First-principles data

* FeNbO4 (space group Cmmm), biaxially strained by +1% in the (001) plane: DFT (PBEsol) (remark: not the ground state) lattice constant a 6.594 Å, lattice constant b 6.766 Å, lattice constant c 3.011 Å, density 5.260 g/cm³, mean distance to the nearest neighbour 1.990 Å, shortest distance from Nb to its first shell of neighbours 1.986 Å
* MgSc2SiO6 (space group P-6m2), under an applied pressure of 3 GPa: DFT (PBE) lattice constant a 3.334 Å, lattice constant c 11.16 Å, density 3.683 g/cm³, mean distance to the nearest neighbour 1.877 Å, mean distance from the Sc site to its 3 nearest neighbours 2.016 Å